Compound; Symmetry; System; Method; Remark; Result
hydroxylated α-Al2O3(0001), with 15.3 bridging OH per nm²; -; Ga atom (bonded to 3 N, and to O of the surface) of intact adsorbed Ga(NMe2)3, coverage 0.73 per nm²; PBEsol ΔSCF on r2SCAN+rVV10 geometries; not checked against measurements; core-level Ga 2p3/2 binding-energy shift (relative to Ga bonded to 3 N in gaseous Ga(NMe2)3) -1.07 eV
a-SiOₓ, x = 1.5, with a single Ti interstitial; -; in charge state 0, mean value across supercells; DFT-r2SCAN; "not checked against measurements; the glass is a bond-switching model; charge or spin leaves the guest in some cells; a lower path may be missing"; migration barrier over 10 Å from the lowest-energy site 2.25 eV
amorphous-phase Ir50Ti50; -; generated by melt quenching; DFT-PBEsol; a learned potential made the glass; Fermi-level density of states 0.78 states/(eV atom)
amorphous In-Ga-Zn-O (In:Ga:Zn = 3:2:1); -; O atom (bonded to 4 In at 2.19 to 2.24 Å), pristine structure from quench run 7; LAK on r2SCAN geometries; "such values missed their lab check; a learned potential made the glass"; ¹⁷O quadrupole coupling constant (C_Q) 2.31 MHz
H transfer to the surface (AlH(CH3)2* → Al(CH3)2* + H*) on the Al-terminated Al3Ti(110) slab with a preadsorbed I layer of 6.4 atoms nm⁻²; -; periodic surface cell of 1.4 square nanometres; harmonic transition-state theory on optB88-vdW//rev-vdW-DF2; "the same calculation in rev-vdW-DF2 missed its lab check on clean surfaces' barriers; the layer has a lower arrangement that the search missed; the barrier may be far too high, as the path may not begin at the reactant's lowest pose; counts from the reactant's rearranged layer; the top may be too high, as its layer is in a higher form than the reactant's; any barrier to entering the layer is left out"; log10 of the reactive sticking probability at 300 °C, assuming no blocking by the layer -0.7
Ti2AlC; P63/mmc, #194; rhodium diffusing interstitially; DFT-r2SCAN; -; "Rh magnetic moment in the lowest-energy configuration 0 Bohr magnetons; ground-state relaxation volume 9.5 Å^3; closest Rh-Al contact in the lowest-energy structure 2.31 Å; closest Rh-Ti contact in the lowest-energy structure 2.60 Å"
W; Im-3m, #229; silver impurity atom on the (110) facet, substitutional Ag on a step-edge W site of unreconstructed vicinal (5 4 -1), 11.6 Å wide terraces, one Ag every 8.2 Å along the [1-11] step direction; DFT-PBEsol; -; "z − z(unrelaxed step edge) 0.09 Å; signed horizontal distance from the ideal, unrelaxed step edge (downhill positive) 0.02 Å; d_min(Ag-W) 2.78 Å"
HBr-adsorbed β-Si3N4(10-10) (6.8 molecules/nm², initially bare); -; in-plane supercell area: 1.32 nm2; HSE06//r2SCAN+rVV10; a rebuilt layer, which a real surface needn't reach; shift of the vacuum level from the unmodified surface, relative to the potential deep in the slab -0.48 eV
the aqueous oxidation of the Si-H bond of SiH3-H by ClO⁻; -; 3 further explicit waters, etchant at 1 mol/L, multistep oxidation; r2SCAN-D4/SMD//B3LYP-D4; "this method missed its lab check; no saddle was found, so a constrained structure stands in for it"; ΔG‡(TS1) vs. separated reactants (Si–O formation, 25 °C) 58.7 kJ mol⁻¹
α-cristobalite SiO2(101) with 4.9 Q3 silanols (single Si-OH) per nm²; -; "reaction O-Zr(NMe2)3* + O → O-Zr(NMe2)2(NMeCH2)* + OH (hydrogen abstraction by a radical; following O-H* + Zr(NMe2)4 → O-Zr(NMe2)3* + HNMe2; the grafted Zr is bonded to one O and one OH of the surface), 1.63 nm² simulation cell"; RPBE//r2SCAN+rVV10; "not checked against measurements; other bonds change too; the starting surface has a lower form"; energy change on going from the separated reactants to the separated products -1.07 eV
wurtzite ZnO; P63mc; F on O's site next to N on O's site, charge +1, Cs symmetry; RPBE at r2SCAN's lattice; -; "interatomic distance d_N–Zn from the defect N, averaged over 2 adjacent Zn atoms 1.901 Å; interatomic distance d_F–Zn from the defect F, averaged over 3 adjacent Zn atoms 2.143 Å"
F in place of O at the (101) twin boundary in m-HfO2; -; q = +1, 1 solute atom per 0.82 nm²; DFT-r2SCAN; "not checked against measurements; no finite-size charge correction"; E_seg,min (from a substitutional site in bulk HfO2, negative if bound) -0.18 eV
interstitial O near the interface of SiO2 on Si(001); -; 0.4 Å into the Si from interface 1, bonded to 2 Si at charge +2, bonded to 2 Si at charge -2, Fermi level at the VBM of Si, against O2 molecules; DFT-HSE06; "one site in one model; includes a wider rearrangement of the stack; the defect moves or rebonds away from this site; its depth differs with its charge; not checked against measurements"; "defect formation energy in charge state +2 -1.03 eV; defect formation energy in charge state +1 -1.13 eV"
m-ZrO2; -; defect pair of zirconium-site niobium and zirconium-site magnesium, charge -2, spin 1/2, about C1 symmetry, nucleus: Nb with 7 O at 1.99 to 2.28 Å, part of the defect and with the most spin; PBEsol on HSE06 geometries; not checked against measurements; ⁹³Nb quadrupolar coupling constant (C_Q) 104 MHz
missing oxygen atom near the interface of o-Hf0.5Zr0.5O2(100) on a-Al2O3; -; 1.0 Å into the amorphous Al2O3 from interface 2, at a site bonded to 2 Al + 1 Zr, Fermi level at the VBM of orthorhombic Hf0.5Zr0.5O2, against O2 molecules; DFT-r2SCAN; "one site in one model; not checked against measurements"; "defect formation energy in charge state +1 3.62 eV; defect formation energy in charge state 0 6.64 eV"
interstitial carbon close to the interface of SiO2 with the (11-20) face of 4H-SiC; -; depth 0.7 Å on the 4H-SiC side of interface 2, 1-C/3-Si bonded at q = +2, 1-C/3-Si bonded at q = -2; TASK; "one site in one model; includes a wider rearrangement of the stack; the defect moves or rebonds away from this site; not converged with the cell's size; its depth differs with its charge; the same calculation in HSE06 missed its lab check"; "effective correlation energy U_eff at charge state +1 1.25 eV; effective correlation energy U_eff at charge state 0 1.16 eV"
amorphous In-Ga oxide (In:Ga = 2:1); -; "O atom (bonded to 2 In and 1 Ga; to 3 In and 1 Ga without the defect; 3.46 Å from the defect) at an O vacancy holding one H (charge -1; as H on metal; the missing O was bonded to 2 In and 1 Ga; nearest metals Ga at 1.5 Å, In at 2.0 Å, In at 2.6 Å, In at 3.2 Å and Ga at 3.2 Å)"; HSE06 on r2SCAN geometries; "such values missed their lab check; a learned potential made the glass; it may ionize in a larger cell; metals trap two of the electrons, and in HSE06 such forms are almost never as stable as charge +1"; ¹⁷O quadrupole coupling constant (C_Q) 3.97 MHz
amorphous ternary oxide containing indium and gallium in a mole ratio of 1 to 2; -; O atom (bonded to 1 In and 2 Ga at 1.85 to 2.11 Å), pristine structure from quench run 4; r2SCAN with semicore states; "such values missed their lab check; a learned potential made the glass"; ¹⁷O quadrupole coupling constant (C_Q) 5.39 MHz
O loss from adsorbed HCOOH to give CHOH* and O* on Rh(111) after preadsorption of 1.9 C5H5 per nm²; -; periodic surface cell of 1.57 square nanometres; harmonic transition-state theory on rev-vdW-DF2; "this method missed its lab check on clean surfaces' barriers; any barrier to entering the layer is left out"; log10 of the reactive sticking probability at 300 °C, assuming no blocking by the layer -6.4
an extra S atom in amorphous Ti42Si8N50; -; in one cell, at the highest saddle of the easiest endless path, with nearby atoms Ti 2.15, Ti 2.33, Ti 2.52 Å away; DFT-r2SCAN; "a learned potential made the glass; no mode is imaginary here, as the unstable one also moves the host"; "lowest of the three local vibrational mode (LVM) frequencies of S in the frozen host 103 1/cm; S local vibrational mode (LVM) frequency (middle of three, fixed host) 313 1/cm; S vibrational frequency (frozen host, highest of three modes) 440 1/cm"
MgO; -; magnesium-site zirconium, spin magnetic moments of 0 and 1 μB in charge states +2 and +1, respectively; DFT-HSE06; "the carrier changes its orbital on the way; from an extrapolated curve; such barriers missed their lab check, and real ones can be far lower"; classical activation energy for electron capture at charge +2, from the CC diagram 0.02 eV
orthorhombic Sb2Se3; Pnma, #62; tungsten in an interstitial position; r2SCAN+rVV10 with HSE06 band edges; "a lower state may be missing; the guest may have taken a host atom's site; spin-orbit coupling matters here, and is left out; less sure for a partly filled d or f shell; a charge may not be stable"; "triple donor level (+3/+2) above E_v 0.74 eV; triple donor level (+3/+2) below E_c 0.67 eV"
otherwise hydrogen-terminated diamond(110); -; reaction Cl* + H* → HCl(g) (recombinative desorption) at two bonded surface atoms (C-Cl and C-H), 1.07 nm² simulation cell; r2SCAN+rVV10; "this method missed its lab check on barriers; a higher saddle may lie on the way; the saddle may be that of another motion"; "E_a 2.31 eV; reverse activation barrier measured from the adsorbed final state 0.07 eV; overall barrier height, largest energy difference between any state and a later, higher one, counting desorption 2.43 eV"
atomic H adsorbed on Si-terminated NbSi2(10-12) precovered with 13.7 O per nm²; -; 1.53 nm² cell; r2SCAN+rVV10//rev-vdW-DF2; "the same calculation in rev-vdW-DF2 missed its lab check on clean surfaces; the surface itself rearranges; the layer rearranges into a lower form than its reference; may include a further rebuilding of the surface"; "ΔE_f (vs. H2(g)) -0.57 eV; weakening of adsorption relative to the clean surface (positive if weaker) -0.03 eV"
ScAl; Pm-3m, #221; one S atom captured by the Al monovacancy, relative to the vacancy-free host, S adjacent to 1 Al and 4 Sc, H2S as S source and H2 as by-product, pure Al as reservoir for the removed Al; r2SCAN+rVV10 on rescaled r2SCAN geometries; not checked against measurements; "solution energy without ZPE correction -0.40 eV; solution energy E_sol with r²SCAN ZPE -0.48 eV"
HfZrO4; Pc; vacancy of O next to a vacancy of O, on the O site with 2 Hf + 1 Zr neighbours at a mean 2.11 Å and the O site with 2 Hf + 2 Zr neighbours at a mean 2.19 Å, net spin 1 μB at charge +3 and 0 μB at charge +2, in a metastable form at charge +3; DD-r2SCAN; "one charge is never the lowest (negative U); the pair isn't bound at some charges; such values missed their lab check"; "Franck–Condon shift d_FC in charge state +3, from the geometry of charge state +2 1.02 eV; S (q = +3, from the q = +2 geometry) 29; effective vibrational quantum ħΩ at charge +3 along the generalized coordinate Q between charge states +3 and +2 29 meV; Franck–Condon shift d_FC in charge state +2, from the geometry of charge state +3 0.99 eV; S (q = +2, from the q = +3 geometry) 27; effective vibrational quantum ħΩ at charge +2 along the generalized coordinate Q between charge states +3 and +2 29 meV"
amorphous ternary oxide containing indium and zinc in a mole ratio of 1 to 3; -; "In atom (neighbours O at 2.09, 2.09, 2.11, 2.17 and 2.43 Å; nearest metal Zn at 2.83 Å; 4.85 Å from the defect) at an O vacancy holding one H (charge 0; as H on metal; the missing O was bonded to 4 Zn; nearest metals Zn at 1.9 Å, Zn at 2.1 Å, Zn at 2.1 Å, Zn at 2.7 Å and Zn at 3.3 Å)"; HSE06 on r2SCAN geometries; "not checked against measurements; a learned potential made the glass; the structure isn't a minimum in HSE06; it may ionize in a larger cell; this method's Ga and In couplings were 30 to 70% too small in two measured radicals; the isotropic part lacks core polarization; this form is never the stable one in HSE06"; "isotropic ¹¹⁵In HFCC 109 MHz; weakest principal hyperfine coupling to the indium-115 nucleus 107 MHz; ¹¹⁵In hyperfine interaction along the principal axis of second-strongest coupling 108 MHz; strongest principal hyperfine coupling to the indium-115 nucleus 111 MHz"
amorphous In-Ga-Zn-O (In:Ga:Zn = 2:3:1); -; "In atom (bonded to 6 O; 3.29 Å from the defect) at interstitial H (charge -1; as H on metal; nearest metals Zn at 1.7 Å, Ga at 2.0 Å, In at 2.2 Å, In at 2.3 Å and Zn at 2.9 Å)"; HSE06 on r2SCAN geometries; "such values missed their lab check, which had only other elements; a learned potential made the glass; usually not the lowest form at this charge"; C_Q (e²qQ/h) of ¹¹⁵In 191 MHz
amorphous ternary oxide containing indium and gallium in a mole ratio of 1 to 1; -; "O atom (bonded to 2 In and 2 Ga; 3.58 Å from the defect) at an O vacancy (charge 0; the missing O was bonded to 3 In and 1 Ga; nearest metals Ga at 1.5 Å, In at 2.0 Å, In at 2.4 Å, In at 2.5 Å and Ga at 3.5 Å)"; DFT-r2SCAN; "not checked against measurements; a learned potential made the glass; with the core hole its sign may differ"; "initial-state O 1s core-level shift (CLS) from the mean O binding energy in the defect-free film 0.02 eV; O 1s BE shift (initial state only, same atom, defective minus pristine) 0.02 eV"
SiH(CH3)3 + NH2 → Si(CH3)3 + NH3 TS (abstraction, gas phase); -; reaction path with 2S+1 = 2; ωB97X-D3(BJ); -; "absolute value of the imaginary frequency 962 1/cm; length of the extra silicon-nitrogen bond connecting the two reaction partners 3.07 Å; Mayer bond index of the additional Si–N bond joining the two reactants 0.14; Hirshfeld charge of the first reactant fragment 0.09 e; integrated spin density on the atoms of reactant 1 0.36"
single Hf atom on freestanding monolayer 1H-MoTe2 with an O_Te substitutional defect in the upper face; -; relaxed adsorption configuration, approached from below; r2SCAN+rVV10; "this method missed its lab check; the atom pulls one of the sheet's from its place"; height above the mid-plane of the sheet -3.57 Å
amorphous In-Ga-Zn-O (In:Ga:Zn = 3:1:1); -; "O atom (bonded to 3 In; 3.56 Å from the defect) at an O vacancy (charge +2; the missing O was bonded to 1 In and 2 Ga; nearest metals Ga at 2.1 Å, Ga at 2.2 Å, In at 2.8 Å, In at 3.4 Å and In at 3.5 Å)"; DFT-r2SCAN; "not checked against measurements; a learned potential made the glass; without the cell's charged background, about 0.2 eV higher per unit of positive charge; with the core hole its sign may differ"; "initial-state O 1s core-level shift (CLS) from the mean O binding energy in the defect-free film -0.21 eV; O 1s BE shift (initial state only, same atom, defective minus pristine) -0.01 eV"